Calculated properties

dissociation of adsorbed SiH3Cl into SiH3* and Cl* on Si-terminated TaSi2(10-12) bearing 3.9 N(CH3)2 per nm², surface cell area 1.53 nm²
functional: RPBE//rev-vdW-DF2
remark: the layer rearranges into a higher form than its reference, and a lower one may exist
transition-state energy relative to the gas-phase reactant: 2.21 eV

Si3Ge (P-4m2) with Zn on 6.25% of the Ge sites (7.5×10²⁰ cm⁻³), ordered alloy, periodic array of neutral dopants, at the undoped r2SCAN lattice, no spin-orbit coupling
functional: TASK on r2SCAN geometries
remark: not checked against measurements
penetration of the Fermi level into the valence band of the impurity-free host with as many holes in a uniform negative background: 0.477 eV

the gas-phase ligand exchange AlH(CH3)2 + Al(N(CH3)2)3 → Al(N(CH3)2)(CH3)2 + AlH(N(CH3)2)2
functional: collision theory for hard spheres 5 Å across
remark: not checked against measurements; no saddle was found, and the real rate may be far lower; the pair may be trapped as a complex
log10 of an upper limit on the rate constant (cm³ molecule⁻¹ s⁻¹) at 100 °C in the high-pressure limit: -9.5
log10 of an upper limit on the rate constant (cm³ molecule⁻¹ s⁻¹) at 200 °C in the high-pressure limit: -9.4
log10 of an upper limit on the rate constant (cm³ molecule⁻¹ s⁻¹) at 300 °C in the high-pressure limit: -9.4
log10 of an upper limit on the rate constant (cm³ molecule⁻¹ s⁻¹) at 400 °C in the high-pressure limit: -9.3

hydroxylated (-111) surface of monoclinic HfO2 with 2.3 terminal OH/nm² and 2.3 bridging OH/nm², band of the antisymmetric Hf-O stretch of O bonded to three Hf and Ru (mixed with the Hf-O stretch of O bonded to two Hf and Ru; the lower in wavenumber of 2 such; 2 modes per cell) at the reacting site after the step O-H* + RuCp2 → O-Ru(C5H5)* + CpH, cell area 1.3 nm²
functional: PBEsol
remark: such values missed their lab check in r2SCAN+rVV10; the product may have lower forms
intensity-weighted band center in the harmonic approximation: 547 1/cm

gaseous Ir(NMe2)2, name: bis(dimethylamido)iridium
functional: binary-encounter-Bethe (BEB) theory on G0W0 levels//ωB97X-D3(BJ)
remark: not checked against measurements
rate coefficient for ionization by electron impact (Maxwell–Boltzmann distribution, k_BT_e = 2 eV): 1.7e-15 m³/s
rate coefficient for ionization by electron impact (Maxwell–Boltzmann distribution, k_BT_e = 3 eV): 9.7e-15 m³/s
rate coefficient for ionization by electron impact (Maxwell–Boltzmann distribution, k_BT_e = 5 eV): 4.8e-14 m³/s
rate coefficient for ionization by electron impact (Maxwell–Boltzmann distribution, k_BT_e = 10 eV): 2.1e-13 m³/s

gaseous GaMe2(iPr-amd), name: (N,N'-diisopropylacetamidinato)dimethylgallium
functional: ωB97M-V//ωB97X-D3(BJ)
remark: not checked against measurements; the ion is at best metastable; a dipole-bound anion wouldn't show in this basis
AEA: -0.86 eV

a free-standing (101) film of 6 cation layers cut from anatase (I41/amd) TiO2, 2×1 cell, bare, doped with 1 N for O and 1 F for O per 39 Å² cell, dopants in the second cation layer
functional: r2SCAN on r2SCAN+rVV10 geometries
remark: not checked against measurements
E_sol(N), HF and NH3 consumed, H2O released: 1.473 eV per N
change in E_vac(dopant side) − E_vac(far side) due to doping: -0.18 eV

α-cristobalite SiO2(101) with a single-silanol density of 4.9 nm⁻², band of the bend of OH bonded to Al and Si (one mode per cell) at the reacting site before the step Al-O-H* + HfCl4 → Al-O-HfCl3* + HCl (earlier: AlMe3 monomer binds at O-H and loses Me as CH4, then H2O replaces the grafted group's Me with OH, releasing CH4 (twice)), cell area 1.6 nm²
functional: PBEsol
remark: not checked against measurements; rough, from few k-points
in-plane IR intensity per cell (x + y): 90 km/mol

amorphous SiO2 sandwiched between W(110) electrodes with 1.8 additional O atoms/nm², O atom (bonded to 2 Si at 1.63 Å and 1 La at 2.71 Å; bonded to the added La; 4.5 Å into the amorphous SiO2 from the electrode's outer plane) at La on Si's site (3.0 Å into the amorphous SiO2 from the electrode's outer plane) in a stack
functional: LAK ΔSCF on r2SCAN geometries
remark: atoms' shifts narrowly missed their lab check; one small model of the interface; the stack has a lower, rebuilt form; includes a wider rearrangement of the stack; atoms move off their sites; the shift's zero is unsure by a few tenths of an eV
ΔBE(O 1s) vs. the defect-free a-SiO2 average at 3–5.5 Å from the metal: 0.86 eV

HfSiO4 (space group I41/amd), Si on Hf's site next to Si on Hf's site, charge +2, spin 1, about C1 symmetry, nucleus: O with 1 Si at 1.67 Å and 1 Hf at 2.16 Å, 2.84 Å from the atom with the most spin
functional: HSE06
p-projected spin magnetization within the atom's PAW sphere: 0.670 electrons

wurtzite-structured ZnO(10-10) with no adsorbates, reaction Sn(NMe2)4 → Sn(NMe2)3* + NMe2* (dissociative adsorption), 1.34 nm² surface cell
functional: HSE06-D3(BJ)//r2SCAN+rVV10
remark: r2SCAN+rVV10 missed its lab check on barriers; a lower path may exist; crowded by its periodic images; the saddle may be that of another motion
ΔE‡ (from the adsorbed state): 1.64 eV
relative energy of the transition state (zero = separated reactants): -1.87 eV

an extra Ag atom in hydrogenated amorphous silicon carbonitride (SiCN:H) with 21% H, charge -1, mean over cells' lowest sites
functional: r2SCAN
remark: this method missed its lab check; the glass is a bond-switching model; the guest binds to a flaw of the glass in some cells
nearest-neighbor distance of Ag: 1.95 angstrom

gas-phase dissociative ionization e⁻ + SnCl(NMe2)2 → SnCl(NMe2) + NMe2⁺ (rearranged) + 2 e⁻
functional: B2GP-PLYP-D3(BJ)//ωB97X-D3(BJ)
remark: not checked against measurements
thermochemical threshold Eth(0 K): 6.39 eV

cassiterite (O2Sn), Ta_Sn–Ga_Sn pair, charge +1, spin 1/2, about Cs symmetry, nucleus: Sn with 6 O at 2.06 to 2.07 Å, 4.66 Å from the atom with the most spin
functional: HSE06
remark: the isotropic part lacks core polarization
Fermi contact term of the ¹¹⁹Sn hyperfine interaction: 13.5 MHz
anisotropic ¹¹⁹Sn hyperfine coupling constant b (A∥ = a + 2b): 0.38 MHz

beta-Si3N4 (0001) (clean surface), F atom (bonded to C; F-C 1.33 Å; one of 6 alike) of intact adsorbed octafluorocyclobutane, surface coverage 0.67 nm⁻²
functional: r2SCAN on r2SCAN+rVV10 geometries
remark: the surface is metastable, as it has a lower form; at best metastable, as a reacted form is lower
Bader atomic charge q(F) in the electronic ground state: -0.65 e
highest minus lowest initial-state F 1s core-level shift (CLS) among like atoms: 0.23 eV

hydroxylated α-Al2O3(1-102) substrate with 4.1 × 10¹⁴ terminal and 4.1 × 10¹⁴ bridging OH groups per cm², surface Al atom (bonded to 5 O, and to Cl of the adsorbate; 1.7 Å below the adsorbate-free surface's top heavy atom; one of 2 alike) beside intact adsorbed HfCl4, surface coverage 0.82 nm⁻²
functional: r2SCAN+rVV10
remark: a bond of the surface opens
Al-O bond length (min): 1.77 angstrom
d_max(Al–O): 2.00 angstrom
r(Al_surf–Cl_ads): 2.29 angstrom

GaInO4Zn, primary knock-on oxygen atom, layered, Ga/Zn ordering, b < a < c, PKA with 2 Ga and 2 Zn nearest neighbours, 182 atoms at 0 K, fired in the [0.39 -1 -0.17] direction, 62° from the closest bond, track passing 0.5 Å from the O atom 4.2 Å ahead, one simulation of a 14.3 eV kick
functional: PBEsol on r2SCAN geometries
remark: not checked against measurements
excess energy of the relaxed damaged cell over the undamaged cell: 5.50 eV

NiAl(100) (Al termination) with an adlayer of N,N'-dimethylacetamidinate, 1.0 nm² cell, Me-amd: N,N'-dimethylacetamidinate
functional: rev-vdW-DF2
remark: not checked against measurements
adlayer energy of formation normalized per adsorbate, 1.0 adsorbates per nm², reference gases CH4, NH3 and H2: 1.60 eV
adlayer energy of formation normalized per adsorbate, 2.0 adsorbates per nm², reference gases CH4, NH3 and H2: 1.68 eV
adlayer energy of formation normalized per adsorbate, 3.0 adsorbates per nm², reference gases CH4, NH3 and H2: 1.88 eV
adlayer energy of formation normalized per adsorbate, 4.0 adsorbates per nm², reference gases CH4, NH3 and H2: 2.48 eV

W (space group Im-3m, no. 229), ordered alloy with Mg substituting for 1 of 16 W atoms, uncharged W15Mg ordered cell, symmetry Pm-3m, pulled along [100] under uniaxial stress
functional: r2SCAN
transverse strain ε_[010] under an applied tensile strain of 1%: -0.3 %
transverse strain ε_[010] under an applied tensile strain of 2.5%: -0.7 %
transverse strain ε_[010] under an applied tensile strain of 5%: -1.4 %
transverse strain ε_[010] under an applied tensile strain of 7.5%: -2.1 %
transverse strain ε_[010] under an applied tensile strain of 10%: -2.9 %
transverse strain ε_[010] under an applied tensile strain of 12.5%: -3.7 %

MgO(100) after 2.8 per nm² O-to-2 F replacements on the bare surface, recoil ejection of MgF from the surface, kick along the outward normal to the group MgF as a whole with ligands that it shared with its neighbours, which has 3 Mg-F and 1 F-Mg bonds to the surface and whose Mg is outermost, 1.41 nm² cell at 0 K
functional: r2SCAN molecular dynamics
remark: not checked against measurements; it probably comes clear as an ion, and the cost of making it neutral is counted; the threshold for a recoil of one of its atoms alone could be quite different
threshold recoil energy Eth: 15.3 eV
threshold recoil energy normalized to the frozen-atom removal energy: 1.39

reaction Ir(hfac)(CO)2(g) + 15/2 N2O(g) → Ir(s) + 5/2 CF2O(g) + 9/2 CO2(g) + 15/2 N2(g) + HF(g), hfac: hexafluoroacetylacetonate
functional: ωB97M-V with measured sublimation enthalpies
remark: this method missed its lab check
ΔHr at 298 K: -24.08 eV

the reaction N(CH3)2* → CH3NCH2* + H* on Al-terminated Ni2Al3(10-11)
functional: harmonic transition-state theory on r2SCAN+rVV10//rev-vdW-DF2
remark: the same calculation in rev-vdW-DF2 missed its lab check on barriers; the barrier may be too low, as DFT didn't follow the whole path
lg(k_fwd/s⁻¹) at 200 °C: 2.7
lg(k_fwd/s⁻¹) at 300 °C: 4.6
lg(k_fwd/s⁻¹) at 400 °C: 6.0
log10 of the reverse reaction rate per site in s⁻¹ at unit coverages and 300 °C: 1.9

amorphous gallium-zinc oxide (1:5 Ga:Zn), O atom (bonded to 4 Zn; 3.75 Å from the defect) at interstitial H (charge -1; as a hydroxyl; nearest metals Ga at 2.4 Å, Zn at 2.4 Å, Zn at 2.8 Å, Zn at 3.0 Å and Zn at 3.1 Å)
functional: r2SCAN
remark: not checked against measurements; a learned potential made the glass; metals trap two of the electrons, and in HSE06 such forms are almost never as stable as charge +1; includes a lasting rearrangement of the glass; without the cell's charged background, about 0.2 eV higher per unit of positive charge; with the core hole its sign may differ
initial-state O 1s binding energy relative to the average for oxygen in the defect-free film: 0.23 eV
O 1s BE shift (initial state only, same atom, defective minus pristine): 0.05 eV

subsurface interstitial C under the Si-terminated C49-TiSi2(021) surface, axes a < c < b, 1.2 C atoms/nm², most stable site 2.37 to 4.73 Å deep
functional: rev-vdW-DF2
remark: this method missed its lab check on pure metals; the real surface would probably be partly covered by its own adatoms
C absorption energy relative to CH4(g) − 2 H2(g) (negative if exothermic): 3.01 eV
ΔE relative to on-surface C: 1.72 eV